Simulation summary

crystal & symmetry & system & method & result \\
\hline
Ag$_2$BiSbSe$_4$ & Imma & Mössbauer hyperfine parameters of 121Sb & r²SCAN & Sb isomer shift δ (vs. InSb) -7.62 mm/s; Sb Mössbauer quadrupole coupling constant e²qQ 0.38 mm/s; principal EFG component V$_{zz}$ at the Sb site -0.86 ×10²¹ V/m²; quadrupole asymmetry parameter for antimony 0.34 \\
BaRu$_2$Sb$_2$ & I4/mmm & Mössbauer hyperfine parameters of 121Sb & r²SCAN+rVV10 & Sb isomer shift δ (vs. InSb) 1.44 mm/s; Sb Mössbauer quadrupole coupling constant e²qQ -4.53 mm/s; principal EFG component V$_{zz}$ at the Sb site 10.3 ×10²¹ V/m²; quadrupole asymmetry parameter for antimony 0.00 \\
BiCrSbO$_6$ & P4$_2$nm & Mössbauer hyperfine parameters of 121Sb & r²SCAN & Sb isomer shift δ (vs. InSb) 7.67 mm/s; Sb Mössbauer quadrupole coupling constant e²qQ 2.67 mm/s; principal EFG component V$_{zz}$ at the Sb site -6.10 ×10²¹ V/m²; quadrupole asymmetry parameter for antimony 0.02 \\
Li$_5$SbO$_5$ & C2/m & Mössbauer hyperfine parameters of 121Sb & r²SCAN & Sb isomer shift δ (vs. InSb) 8.34 mm/s; Sb Mössbauer quadrupole coupling constant e²qQ -7.14 mm/s; principal EFG component V$_{zz}$ at the Sb site 16.3 ×10²¹ V/m²; quadrupole asymmetry parameter for antimony 0.10 \\
Ba8Bi5Sb & I-4 & 121Sb Mössbauer spectrum & r²SCAN+rVV10 & Sb isomer shift δ (vs. InSb) 0.86 mm/s; Sb Mössbauer quadrupole coupling constant e²qQ -1.38 mm/s; principal EFG component V$_{zz}$ at the Sb site 3.15 ×10²¹ V/m²; quadrupole asymmetry parameter for antimony 0.00 \\
La6In5Sb & Immm & 121Sb Mössbauer spectrum & r²SCAN & Sb isomer shift δ (vs. InSb) 0.74 mm/s; Sb Mössbauer quadrupole coupling constant e²qQ 3.45 mm/s; principal EFG component V$_{zz}$ at the Sb site -7.87 ×10²¹ V/m²; quadrupole asymmetry parameter for antimony 0.12 \\
CsRbCd$_2$Sb$_2$ & P-3m1 & Mössbauer hyperfine parameters of 121Sb & r²SCAN+rVV10 & Sb isomer shift δ (vs. InSb) 0.89 mm/s; Sb Mössbauer quadrupole coupling constant e²qQ 8.05 mm/s; principal EFG component V$_{zz}$ at the Sb site -18.4 ×10²¹ V/m²; quadrupole asymmetry parameter for antimony 0.00 \\
Sc$_6$SbP$_3$S$_2$ & C2/m & Mössbauer hyperfine parameters of 121Sb & r²SCAN & Sb isomer shift δ (vs. InSb) 1.29 mm/s; Sb Mössbauer quadrupole coupling constant e²qQ 0.95 mm/s; principal EFG component V$_{zz}$ at the Sb site -2.16 ×10²¹ V/m²; quadrupole asymmetry parameter for antimony 0.60 \\
BaSrBiSbO6 & R3 & 121Sb Mössbauer spectrum & r²SCAN & Sb isomer shift δ (vs. InSb) 7.54 mm/s; Sb Mössbauer quadrupole coupling constant e²qQ 0.16 mm/s; principal EFG component V$_{zz}$ at the Sb site -0.36 ×10²¹ V/m²; quadrupole asymmetry parameter for antimony 0.00 \\
SbF5 & I4/m & 121Sb Mössbauer spectrum & r²SCAN+rVV10 & Sb isomer shift δ (vs. InSb) 9.10 mm/s; Sb Mössbauer quadrupole coupling constant e²qQ -15.27 mm/s; principal EFG component V$_{zz}$ at the Sb site 34.8 ×10²¹ V/m²; quadrupole asymmetry parameter for antimony 0.00 \\
CdSb$_2$Se$_4$ & C2/m & Mössbauer hyperfine parameters of 121Sb & r²SCAN+rVV10 & Sb isomer shift δ (vs. InSb) -6.65 mm/s; Sb Mössbauer quadrupole coupling constant e²qQ 4.69 mm/s; principal EFG component V$_{zz}$ at the Sb site -10.7 ×10²¹ V/m²; quadrupole asymmetry parameter for antimony 0.09 \\
CsRbAgSb & Ama2 & Mössbauer hyperfine parameters of 121Sb & r²SCAN+rVV10 & Sb isomer shift δ (vs. InSb) 1.00 mm/s; Sb Mössbauer quadrupole coupling constant e²qQ 4.12 mm/s; principal EFG component V$_{zz}$ at the Sb site -9.40 ×10²¹ V/m²; quadrupole asymmetry parameter for antimony 0.68 \\
Ca$_2$AgSbO$_6$ & P2$_1$/m & Mössbauer hyperfine parameters of 121Sb & r²SCAN & Sb isomer shift δ (vs. InSb) 7.72 mm/s; Sb Mössbauer quadrupole coupling constant e²qQ 7.13 mm/s; principal EFG component V$_{zz}$ at the Sb site -16.3 ×10²¹ V/m²; quadrupole asymmetry parameter for antimony 0.27 \\
CuPtSbSe$_3$ & P2$_1$2$_1$2$_1$ & Mössbauer hyperfine parameters of 121Sb & r²SCAN & Sb isomer shift δ (vs. InSb) -5.22 mm/s; Sb Mössbauer quadrupole coupling constant e²qQ 7.38 mm/s; principal EFG component V$_{zz}$ at the Sb site -16.8 ×10²¹ V/m²; quadrupole asymmetry parameter for antimony 0.68 \\
Ba4SbI3 & P2/c & 121Sb Mössbauer spectrum & r²SCAN+rVV10 & Sb isomer shift δ (vs. InSb) 1.10 mm/s; Sb Mössbauer quadrupole coupling constant e²qQ 0.88 mm/s; principal EFG component V$_{zz}$ at the Sb site -2.01 ×10²¹ V/m²; quadrupole asymmetry parameter for antimony 0.49 \\
Zr2Rh5Sb & Pbam & 121Sb Mössbauer spectrum & r²SCAN & Sb isomer shift δ (vs. InSb) 3.19 mm/s; Sb Mössbauer quadrupole coupling constant e²qQ -4.27 mm/s; principal EFG component V$_{zz}$ at the Sb site 9.75 ×10²¹ V/m²; quadrupole asymmetry parameter for antimony 0.69 \\
Nd$_4$GaSbS$_9$ & Aea2 & Mössbauer hyperfine parameters of 121Sb & r²SCAN & Sb isomer shift δ (vs. InSb) -4.48 mm/s; Sb Mössbauer quadrupole coupling constant e²qQ 11.45 mm/s; principal EFG component V$_{zz}$ at the Sb site -26.1 ×10²¹ V/m²; quadrupole asymmetry parameter for antimony 0.68 \\
BaPdSb & I4$_1$md & Mössbauer hyperfine parameters of 121Sb & r²SCAN+rVV10 & Sb isomer shift δ (vs. InSb) 1.06 mm/s; Sb Mössbauer quadrupole coupling constant e²qQ 3.63 mm/s; principal EFG component V$_{zz}$ at the Sb site -8.28 ×10²¹ V/m²; quadrupole asymmetry parameter for antimony 0.33 \\
V$_6$SiSb & Pm-3 & Mössbauer hyperfine parameters of 121Sb & r²SCAN & Sb isomer shift δ (vs. InSb) 3.43 mm/s; Sb Mössbauer quadrupole coupling constant e²qQ 0.00 mm/s \\
SrPtSbO$_6$ & P312 & Mössbauer hyperfine parameters of 121Sb & r²SCAN & Sb isomer shift δ (vs. InSb) 6.81 mm/s; Sb Mössbauer quadrupole coupling constant e²qQ -2.90 mm/s; principal EFG component V$_{zz}$ at the Sb site 6.61 ×10²¹ V/m²; quadrupole asymmetry parameter for antimony 0.00 \\
RaThSb$_2$ & R-3m & Mössbauer hyperfine parameters of 121Sb & r²SCAN+rVV10 & Sb isomer shift δ (vs. InSb) 1.04 mm/s; Sb Mössbauer quadrupole coupling constant e²qQ -0.57 mm/s; principal EFG component V$_{zz}$ at the Sb site 1.30 ×10²¹ V/m²; quadrupole asymmetry parameter for antimony 0.00 \\
La$_2$Sb & I4/mmm & Mössbauer hyperfine parameters of 121Sb & r²SCAN+rVV10 & Sb isomer shift δ (vs. InSb) 1.44 mm/s; Sb Mössbauer quadrupole coupling constant e²qQ -0.49 mm/s; principal EFG component V$_{zz}$ at the Sb site 1.11 ×10²¹ V/m²; quadrupole asymmetry parameter for antimony 0.00 \\
LiSr3SbO6 & R-3c & 121Sb Mössbauer spectrum & r²SCAN & Sb isomer shift δ (vs. InSb) 7.95 mm/s; Sb Mössbauer quadrupole coupling constant e²qQ 0.21 mm/s; principal EFG component V$_{zz}$ at the Sb site -0.49 ×10²¹ V/m²; quadrupole asymmetry parameter for antimony 0.00 \\
AlCrSbO6 & #102 & 121Sb Mössbauer spectrum & r²SCAN & Sb isomer shift δ (vs. InSb) 8.15 mm/s; Sb Mössbauer quadrupole coupling constant e²qQ -1.84 mm/s; principal EFG component V$_{zz}$ at the Sb site 4.21 ×10²¹ V/m²; quadrupole asymmetry parameter for antimony 0.41 \\
Ba$_4$MnSb$_4$ & P4$_2$/nmc & Mössbauer hyperfine parameters of 121Sb & r²SCAN+rVV10 & Sb isomer shift δ (vs. InSb) 0.70 mm/s; Sb Mössbauer quadrupole coupling constant e²qQ 3.08 mm/s; principal EFG component V$_{zz}$ at the Sb site -7.03 ×10²¹ V/m²; quadrupole asymmetry parameter for antimony 0.79 \\
La$_8$Sn$_5$Sb & I-4 & Mössbauer hyperfine parameters of 121Sb & r²SCAN & Sb isomer shift δ (vs. InSb) 1.15 mm/s; Sb Mössbauer quadrupole coupling constant e²qQ -3.38 mm/s; principal EFG component V$_{zz}$ at the Sb site 7.71 ×10²¹ V/m²; quadrupole asymmetry parameter for antimony 0.00 \\
La3GeSb & Cmcm & 121Sb Mössbauer spectrum & r²SCAN+rVV10 & Sb isomer shift δ (vs. InSb) 1.20 mm/s; Sb Mössbauer quadrupole coupling constant e²qQ 3.44 mm/s; principal EFG component V$_{zz}$ at the Sb site -7.84 ×10²¹ V/m²; quadrupole asymmetry parameter for antimony 0.52 \\
BaAuSb & P-6m2 & Mössbauer hyperfine parameters of 121Sb & r²SCAN+rVV10 & Sb isomer shift δ (vs. InSb) 1.07 mm/s; Sb Mössbauer quadrupole coupling constant e²qQ 10.45 mm/s; principal EFG component V$_{zz}$ at the Sb site -23.8 ×10²¹ V/m²; quadrupole asymmetry parameter for antimony 0.00 \\
Ba$_2$FeSbO$_6$ & Fm-3m & Mössbauer hyperfine parameters of 121Sb & r²SCAN & Sb isomer shift δ (vs. InSb) 7.69 mm/s; Sb Mössbauer quadrupole coupling constant e²qQ -0.04 mm/s; principal EFG component V$_{zz}$ at the Sb site 0.093 ×10²¹ V/m²; quadrupole asymmetry parameter for antimony 0.00 \\
Ba$_2$MgSbAs & Cmc2$_1$ & Mössbauer hyperfine parameters of 121Sb & r²SCAN+rVV10 & Sb isomer shift δ (vs. InSb) 1.19 mm/s; Sb Mössbauer quadrupole coupling constant e²qQ 3.82 mm/s; principal EFG component V$_{zz}$ at the Sb site -8.72 ×10²¹ V/m²; quadrupole asymmetry parameter for antimony 0.14 \\
CoFeSbO$_6$ & P-31c & Mössbauer hyperfine parameters of 121Sb & r²SCAN & Sb isomer shift δ (vs. InSb) 7.49 mm/s; Sb Mössbauer quadrupole coupling constant e²qQ -2.62 mm/s; principal EFG component V$_{zz}$ at the Sb site 5.97 ×10²¹ V/m²; quadrupole asymmetry parameter for antimony 0.00 \\
Pd$_3$In$_2$Sb$_2$ & P2$_1$/c & Mössbauer hyperfine parameters of 121Sb & r²SCAN & Sb isomer shift δ (vs. InSb) -0.65 mm/s; Sb Mössbauer quadrupole coupling constant e²qQ -9.08 mm/s; principal EFG component V$_{zz}$ at the Sb site 20.7 ×10²¹ V/m²; quadrupole asymmetry parameter for antimony 0.12 \\